Computed values

SmIrIn2 [No. 63] | r2SCAN | average interband dielectric loss factor ε″ over the 800–2500 nm band: 25
La2RhSn6 [No. 38] | r2SCAN | real part of the dielectric constant at a wavelength of 633 nm: 2.1 | imaginary dielectric function ε2(633 nm): 19
LaPd2SbAs [No. 129] | r2SCAN | nearest-neighbour bond length d(Pd–As): 2.53 Å | nearest-neighbour bond length d(Pd–Sb): 2.63 Å | nearest-neighbour bond length d(La–As): 3.32 Å
Cs3PaCl8 [No. 121] | r²SCAN with spin–orbit coupling | bandgap (r2SCAN, SOC included): 1.79 eV
Pd2PtCu2Au2 [C2/m] | r2SCAN | electron occupation of the 5d subshell per gold atom: 9.7 | centre of gravity of the occupied Au 5d states with respect to the Fermi energy: -4.43 eV
KTl2Co2F7 [No. 5] | r²SCAN+U | cell volume per atom: 15 Å^3/atom
Sr2Au3Al [No. 69] | r2SCAN | mean net atomic charge of Sr from Bader analysis: 1.43 e | mean net atomic charge of Au from Bader analysis: -1.36 e | mean net atomic charge of Al from Bader analysis: 1.21 e
Y8RuZn2 [No. 12], 99Ru Mössbauer spectrum | r2SCAN | isomer shift at Ru nuclei with respect to a metallic Ru absorber: 0.09 mm/s | quadrupole coupling eQV_zz at the Ru site: -0.43 mm/s | principal component of the electric field gradient at the ruthenium site: -5.57 ×10²¹ V/m² | EFG asymmetry (Ru): 0.86
Ca2Pt2Au [No. 15] | r2SCAN | modulus of rigidity (G): 30.0 GPa | modulus of elasticity: 80.5 GPa | lateral contraction ratio ν: 0.34 | density: 10.4 g/cm³ | K: 84.2 GPa | Ranganathan–Ostoja-Starzewski anisotropy index: 0.41
Mg17Zn11Si [No. 8] | r2SCAN | average QTAIM atomic volume of Mg: 7.8 Å^3 | average QTAIM atomic volume of Zn: 32.7 Å^3 | average QTAIM atomic volume of Si: 34.3 Å^3
L10 FePd | HSE06 | calculated band-gap energy: 0.0 eV
KSeCN [P21/c] | r2SCAN | r2SCAN Eg w/o SOC: 4.42 eV